Computed values

compound  symmetry  system  method  remark  result
Al2As2Ga2O9  Pbam, No. 55  n-type carriers  HSE06+SOC  -  Seebeck coefficient at 300 K (doping 1e+18 per cm³) -468 μV/K; Seebeck coefficient at 300 K (doping 1e+19 per cm³) -273 μV/K; Seebeck coefficient at 300 K (doping 1e+20 per cm³) -106 μV/K; Seebeck coefficient at 300 K (doping 1e+21 per cm³) -23 μV/K
Yb-Zn-Pb compound YbZnPb  P63mc, No. 186  n-type carriers  r2SCAN+SOC  The undoped crystal's own electrons and holes change the coefficient by 10 μV/K or more up to 10²¹ per cm³ at 300 K, up to 10²¹ at 600 K and up to 10²¹ at 900 K, and the second set's often at heavier doping and lower temperature too. Those values hang on the overlap, and on giving electrons and holes the same relaxation time. r2SCAN can close a real gap  Seebeck coefficient at 300 K (doping 1e+18 per cm³) -57 μV/K; Seebeck coefficient at 300 K (doping 1e+19 per cm³) -57 μV/K; Seebeck coefficient at 300 K (doping 1e+20 per cm³) -56 μV/K; Seebeck coefficient at 300 K (doping 1e+21 per cm³) -42 μV/K
lutetium bismuth oxide (LuBiO3)  Pnma, No. 62  hole transport  HSE06+SOC  -  Seebeck coefficient at 300 K (doping 1e+18 per cm³) 570 μV/K; Seebeck coefficient at 300 K (doping 1e+19 per cm³) 374 μV/K; Seebeck coefficient at 300 K (doping 1e+20 per cm³) 188 μV/K; Seebeck coefficient at 300 K (doping 1e+21 per cm³) 69 μV/K
Hf2RuPdSb2  I-42d  holes  HSE06+SOC  -  Seebeck coefficient at 300 K (doping 1e+18 per cm³) 544 μV/K; Seebeck coefficient at 300 K (doping 1e+19 per cm³) 347 μV/K; Seebeck coefficient at 300 K (doping 1e+20 per cm³) 166 μV/K; Seebeck coefficient at 300 K (doping 1e+21 per cm³) 50 μV/K
Sr4PtO6  R-3c  holes  HSE06+SOC  The holes are so heavy that they may hop rather than move in bands, which the calculation assumes  Seebeck coefficient at 300 K (doping 1e+18 per cm³) 751 μV/K; Seebeck coefficient at 300 K (doping 1e+19 per cm³) 553 μV/K; Seebeck coefficient at 300 K (doping 1e+20 per cm³) 354 μV/K; Seebeck coefficient at 300 K (doping 1e+21 per cm³) 155 μV/K
B2BiCaGaO7  Cmm2, No. 35  n-type carriers  HSE06+SOC  -  Seebeck coefficient at 300 K (doping 1e+18 per cm³) -571 μV/K; Seebeck coefficient at 300 K (doping 1e+19 per cm³) -375 μV/K; Seebeck coefficient at 300 K (doping 1e+20 per cm³) -197 μV/K; Seebeck coefficient at 300 K (doping 1e+21 per cm³) -83 μV/K
ordered Hg0.5Zn0.5Te  Pmn21, No. 31  hole transport  HSE06+SOC  -  Seebeck coefficient at 300 K (doping 1e+18 per cm³) 378 μV/K; Seebeck coefficient at 300 K (doping 1e+19 per cm³) 204 μV/K; Seebeck coefficient at 300 K (doping 1e+20 per cm³) 94 μV/K; Seebeck coefficient at 300 K (doping 1e+21 per cm³) 24 μV/K
CaPt3O6  Cmmm  holes  HSE06+SOC  -  Seebeck coefficient at 300 K (doping 1e+18 per cm³) 682 μV/K; Seebeck coefficient at 300 K (doping 1e+19 per cm³) 483 μV/K; Seebeck coefficient at 300 K (doping 1e+20 per cm³) 282 μV/K; Seebeck coefficient at 300 K (doping 1e+21 per cm³) 65 μV/K
C10H8AgN3O2  P2/c, No. 13  hole transport  HSE06+SOC  -  Seebeck coefficient at 300 K (doping 1e+18 per cm³) 677 μV/K; Seebeck coefficient at 300 K (doping 1e+19 per cm³) 479 μV/K; Seebeck coefficient at 300 K (doping 1e+20 per cm³) 282 μV/K; Seebeck coefficient at 300 K (doping 1e+21 per cm³) 99 μV/K
AsBi3S3  P21/m, No. 11  hole transport  HSE06+SOC  -  Seebeck coefficient at 300 K (doping 1e+18 per cm³) 116 μV/K; Seebeck coefficient at 300 K (doping 1e+19 per cm³) 198 μV/K; Seebeck coefficient at 300 K (doping 1e+20 per cm³) 83 μV/K; Seebeck coefficient at 300 K (doping 1e+21 per cm³) 33 μV/K
monoclinic Li2SnO3  C2/c  holes  r2SCAN+SOC  -  Seebeck coefficient at 300 K (doping 1e+18 per cm³) 792 μV/K; Seebeck coefficient at 300 K (doping 1e+19 per cm³) 594 μV/K; Seebeck coefficient at 300 K (doping 1e+20 per cm³) 396 μV/K; Seebeck coefficient at 300 K (doping 1e+21 per cm³) 204 μV/K
ordered Rb0.5Li0.5BH4  Cmc21, No. 36  hole transport  r2SCAN+SOC  The holes are so heavy that they may hop rather than move in bands, which the calculation assumes  Seebeck coefficient at 300 K (doping 1e+18 per cm³) 834 μV/K; Seebeck coefficient at 300 K (doping 1e+19 per cm³) 635 μV/K; Seebeck coefficient at 300 K (doping 1e+20 per cm³) 437 μV/K; Seebeck coefficient at 300 K (doping 1e+21 per cm³) 238 μV/K
BrMoS  F-43m, No. 216  n-type carriers  HSE06+SOC  -  Seebeck coefficient at 300 K (doping 1e+18 per cm³) -549 μV/K; Seebeck coefficient at 300 K (doping 1e+19 per cm³) -352 μV/K; Seebeck coefficient at 300 K (doping 1e+20 per cm³) -167 μV/K; Seebeck coefficient at 300 K (doping 1e+21 per cm³) -45 μV/K
O2Si  P21/c, No. 14  n-type carriers  r2SCAN+SOC  -  Seebeck coefficient at 300 K (doping 1e+18 per cm³) -413 μV/K; Seebeck coefficient at 300 K (doping 1e+19 per cm³) -222 μV/K; Seebeck coefficient at 300 K (doping 1e+20 per cm³) -73 μV/K
Ag2GeIn2Se6  Cc, No. 9  hole transport  HSE06+SOC  -  Seebeck coefficient at 300 K (doping 1e+18 per cm³) 530 μV/K; Seebeck coefficient at 300 K (doping 1e+19 per cm³) 336 μV/K; Seebeck coefficient at 300 K (doping 1e+20 per cm³) 170 μV/K; Seebeck coefficient at 300 K (doping 1e+21 per cm³) 73 μV/K
iridium germanide (Ir3Ge7)  Im-3m, No. 229  hole transport  HSE06+SOC  -  Seebeck coefficient at 300 K (doping 1e+18 per cm³) 35 μV/K; Seebeck coefficient at 300 K (doping 1e+19 per cm³) 36 μV/K; Seebeck coefficient at 300 K (doping 1e+20 per cm³) 40 μV/K; Seebeck coefficient at 300 K (doping 1e+21 per cm³) 27 μV/K
C10H8CdN2O4S  P-421m, No. 113  n-type carriers  r2SCAN+SOC  The electrons are so heavy that they may hop rather than move in bands, which the calculation assumes  Seebeck coefficient at 300 K (doping 1e+18 per cm³) -726 μV/K; Seebeck coefficient at 300 K (doping 1e+19 per cm³) -528 μV/K; Seebeck coefficient at 300 K (doping 1e+20 per cm³) -329 μV/K; Seebeck coefficient at 300 K (doping 1e+21 per cm³) -129 μV/K
Ba4CuO12W2Y  P4/mmm, No. 123  hole transport  HSE06+SOC  -  Seebeck coefficient at 300 K (doping 1e+18 per cm³) 671 μV/K; Seebeck coefficient at 300 K (doping 1e+19 per cm³) 473 μV/K; Seebeck coefficient at 300 K (doping 1e+20 per cm³) 278 μV/K; Seebeck coefficient at 300 K (doping 1e+21 per cm³) 106 μV/K
CaCuSSe2Y  Cmcm, No. 63  n-type carriers  HSE06+SOC  -  Seebeck coefficient at 300 K (doping 1e+18 per cm³) -437 μV/K; Seebeck coefficient at 300 K (doping 1e+19 per cm³) -244 μV/K; Seebeck coefficient at 300 K (doping 1e+20 per cm³) -87 μV/K
matlockite-type BaClF  P4/nmm  holes  r2SCAN+SOC  -  Seebeck coefficient at 300 K (doping 1e+18 per cm³) 640 μV/K; Seebeck coefficient at 300 K (doping 1e+19 per cm³) 443 μV/K; Seebeck coefficient at 300 K (doping 1e+20 per cm³) 257 μV/K; Seebeck coefficient at 300 K (doping 1e+21 per cm³) 113 μV/K
Ga4GeSb2Se  I-42m, No. 121  hole transport  HSE06+SOC  -  Seebeck coefficient at 300 K (doping 1e+18 per cm³) 384 μV/K; Seebeck coefficient at 300 K (doping 1e+19 per cm³) 214 μV/K; Seebeck coefficient at 300 K (doping 1e+20 per cm³) 89 μV/K; Seebeck coefficient at 300 K (doping 1e+21 per cm³) 35 μV/K
TlAlMo2O8  P-3m1  electrons  r2SCAN+SOC  -  Seebeck coefficient at 300 K (doping 1e+18 per cm³) -761 μV/K; Seebeck coefficient at 300 K (doping 1e+19 per cm³) -563 μV/K; Seebeck coefficient at 300 K (doping 1e+20 per cm³) -368 μV/K; Seebeck coefficient at 300 K (doping 1e+21 per cm³) -186 μV/K
yttrium aluminum oxide (YAlO3)  R-3c, No. 167  n-type carriers  r2SCAN+SOC  -  Seebeck coefficient at 300 K (doping 1e+18 per cm³) -626 μV/K; Seebeck coefficient at 300 K (doping 1e+19 per cm³) -427 μV/K; Seebeck coefficient at 300 K (doping 1e+20 per cm³) -231 μV/K; Seebeck coefficient at 300 K (doping 1e+21 per cm³) -72 μV/K
In2S2Se  I41md, No. 109  n-type carriers  HSE06+SOC  -  Seebeck coefficient at 300 K (doping 1e+18 per cm³) -330 μV/K; Seebeck coefficient at 300 K (doping 1e+19 per cm³) -149 μV/K; Seebeck coefficient at 300 K (doping 1e+20 per cm³) -41 μV/K
NaTbS2  R-3m  holes  r2SCAN+SOC  -  Seebeck coefficient at 300 K (doping 1e+18 per cm³) 542 μV/K; Seebeck coefficient at 300 K (doping 1e+19 per cm³) 350 μV/K; Seebeck coefficient at 300 K (doping 1e+20 per cm³) 196 μV/K; Seebeck coefficient at 300 K (doping 1e+21 per cm³) 92 μV/K
MoO3-II  -  n-type carriers  HSE06+SOC  -  Seebeck coefficient at 300 K (doping 1e+18 per cm³) -590 μV/K; Seebeck coefficient at 300 K (doping 1e+19 per cm³) -392 μV/K; Seebeck coefficient at 300 K (doping 1e+20 per cm³) -202 μV/K; Seebeck coefficient at 300 K (doping 1e+21 per cm³) -60 μV/K
AgO6SbTe  P-31c, No. 163  n-type carriers  r2SCAN+SOC  The undoped crystal's own electrons and holes change the coefficient by 10 μV/K or more up to 10¹⁸ per cm³ at 600 K and up to 10¹⁹ at 900 K, and the second set's often at heavier doping and lower temperature too. Those values hang on the gap, and on giving electrons and holes the same relaxation time. r2SCAN usually makes a gap too narrow. HSE06 gives these bands a gap of 1.85 eV  Seebeck coefficient at 300 K (doping 1e+18 per cm³) -359 μV/K; Seebeck coefficient at 300 K (doping 1e+19 per cm³) -173 μV/K; Seebeck coefficient at 300 K (doping 1e+20 per cm³) -49 μV/K
samarium aluminum germanide (SmAlGe)  I41md, No. 109  hole transport  HSE06 hybrid DFT  -  Seebeck coefficient at 300 K (doping 1e+18 per cm³) -1 μV/K; Seebeck coefficient at 300 K (doping 1e+19 per cm³) 4 μV/K; Seebeck coefficient at 300 K (doping 1e+20 per cm³) 43 μV/K; Seebeck coefficient at 300 K (doping 1e+21 per cm³) 34 μV/K
bismuth oxide (BiO2)  C2/c, No. 15  hole transport  r2SCAN+SOC  -  Seebeck coefficient at 300 K (doping 1e+18 per cm³) 747 μV/K; Seebeck coefficient at 300 K (doping 1e+19 per cm³) 549 μV/K; Seebeck coefficient at 300 K (doping 1e+20 per cm³) 352 μV/K; Seebeck coefficient at 300 K (doping 1e+21 per cm³) 162 μV/K
NbRuP  Pnma  holes  r2SCAN+SOC  The undoped crystal's own electrons and holes change the coefficient by 10 μV/K or more up to 10²¹ per cm³ at 300 K, up to 10²¹ at 600 K and up to 10²¹ at 900 K, and the second set's often at heavier doping and lower temperature too. Those values, of which some even have their sign reversed, hang on the overlap, and on giving electrons and holes the same relaxation time. r2SCAN can close a real gap. HSE06 gives these bands no gap  Seebeck coefficient at 300 K (doping 1e+18 per cm³) -4 μV/K; Seebeck coefficient at 300 K (doping 1e+19 per cm³) -4 μV/K; Seebeck coefficient at 300 K (doping 1e+20 per cm³) -4 μV/K; Seebeck coefficient at 300 K (doping 1e+21 per cm³) 0 μV/K
Ba-Ca-Sn compound BaCaSn  Pnma, No. 62  hole transport  HSE06+SOC  -  Seebeck coefficient at 300 K (doping 1e+18 per cm³) 537 μV/K; Seebeck coefficient at 300 K (doping 1e+19 per cm³) 341 μV/K; Seebeck coefficient at 300 K (doping 1e+20 per cm³) 156 μV/K; Seebeck coefficient at 300 K (doping 1e+21 per cm³) 42 μV/K
K2(OH)Br  P21/m  electrons  r2SCAN+SOC  -  Seebeck coefficient at 300 K (doping 1e+18 per cm³) -385 μV/K; Seebeck coefficient at 300 K (doping 1e+19 per cm³) -196 μV/K; Seebeck coefficient at 300 K (doping 1e+20 per cm³) -60 μV/K